Computed values

## (0 0 1)-oriented RbNi3As2 surface in C2/m
RPBE results
remark: relaxed again to a volume 9% larger than its try's
RPBE ΔE_ads(*H): 0.25 eV
RPBE ΔE_ads(*S): -0.71 eV
RPBE adsorption energy difference E_ads(H) − E_ads(S): 0.96 eV

## Sc2Zr2N3 in C2/m, (31-1) surface
RPBE results
RPBE ΔE_ads(*H): -0.789 eV

## (1 0 1)-oriented HgZnO2 surface in C2/c
RPBE results
remark: relaxed again to a b axis 27% longer than its try's
RPBE ΔE_ads(*H): -0.39 eV

## (0001)-oriented Ba3CoN3 surface in P63/m
RPBE results
remark: relaxed again to an a axis 6% longer than its try's
RPBE ΔE_ads(*H): -0.55 eV

## (10-12)-oriented LaHgGa surface in P63mc
RPBE results
RPBE ΔE_ads(*H): -0.465 eV
E_ads of CO (RPBE): -0.87 eV
relative adsorption energy Ead(H) − Ead(CO) at the RPBE level: 0.40 eV

## (1 1 2)-oriented D022 HfAl3 surface
RPBE results
RPBE ΔE_ads(*H): -0.42 eV
E_ads of OH (RPBE): -1.29 eV
relative adsorption energy Ead(H) − Ead(OH) at the RPBE level: 0.87 eV

## antiperovskite Ca3BiN
RPBE results
RPBE ΔE_ads(*H): -0.56 eV

## (0 0 1)-oriented Hf3Tc2Ni surface in P4/mmm
RPBE results
RPBE ΔE_ads(*H): -0.42 eV
RPBE ΔE_ads(*S): -3.33 eV
RPBE adsorption energy difference E_ads(H) − E_ads(S): 2.91 eV

## (1 1 2)-oriented Ir4Ge5 surface in P-4c2
RPBE results
RPBE ΔE_ads(*H): -0.41 eV
E_ads of OH (RPBE): -0.10 eV
relative adsorption energy Ead(H) − Ead(OH) at the RPBE level: -0.30 eV

## (0001)-oriented Ti2PSe2 surface in R-3m
RPBE results
RPBE ΔE_ads(*H): 0.90 eV

## (0 0 1)-oriented Mn5SiB2 surface in I4/mcm
RPBE results
RPBE ΔE_ads(*H): -0.42 eV
RPBE ΔE_ads(*Cl): -1.15 eV
RPBE adsorption energy difference E_ads(H) − E_ads(Cl): 0.72 eV

## (0 0 1)-oriented Cr3MnAl2 surface in P4mm
RPBE results
RPBE ΔE_ads(*H): -0.27 eV

## (0 1 0)-oriented LiV6Se8 surface in P1, slab: large
RPBE results
RPBE ΔE_ads(*H): 0.37 eV

## TiWB in Cmcm
RPBE results
RPBE ΔE_ads(*H): -0.79 eV

## (1 1 1)-oriented L12 AgAu3 surface
RPBE results
RPBE ΔE_ads(*H): 0.291 eV
E_ads of CO (RPBE): -0.04 eV
relative adsorption energy Ead(H) − Ead(CO) at the RPBE level: 0.33 eV

## (11-22)-oriented PdBi surface in P63/mmc
RPBE results
RPBE ΔE_ads(*H): 0.18 eV
RPBE ΔE_ads(*O): 1.49 eV
RPBE adsorption energy difference E_ads(H) − E_ads(O): -1.31 eV

## CdInAsS in R3m, (11-20) surface
RPBE results
remark: relaxed again to a volume 9% larger than its try's
RPBE ΔE_ads(*H): 0.61 eV

## Ta3Nb13 in Amm2
RPBE results
RPBE ΔE_ads(*H): -0.84 eV

## TmRu3B2 in P6/mmm, (10-10) surface
RPBE results
RPBE ΔE_ads(*H): -0.78 eV
E_ads of NH2 (RPBE): -1.03 eV
relative adsorption energy Ead(H) − Ead(NH2) at the RPBE level: 0.25 eV

## (1 3 1)-oriented CaMg4Zn2 surface in Cmmm
RPBE results
RPBE ΔE_ads(*H): -0.15 eV

## (01-12)-oriented Er2TeS surface in R3m
RPBE results
RPBE ΔE_ads(*H): -0.80 eV

## (0001)-oriented Ta2Fe3Ga surface in P63/mmc, slab: large
RPBE results
RPBE ΔE_ads(*H): -0.71 eV
E_ads of CH3 (RPBE): 0.16 eV
relative adsorption energy Ead(H) − Ead(CH3) at the RPBE level: -0.88 eV

## (1 0 0)-oriented MnFeCo2 surface in P4/mmm
RPBE results
RPBE ΔE_ads(*H): -0.64 eV
RPBE ΔE_ads(*N): -0.90 eV
RPBE adsorption energy difference E_ads(H) − E_ads(N): 0.26 eV

## (0 0 1)-oriented ZrSnTe surface in P4/nmm
RPBE results
RPBE ΔE_ads(*H): 0.63 eV
RPBE ΔE_ads(*N): 0.79 eV
RPBE adsorption energy difference E_ads(H) − E_ads(N): -0.162 eV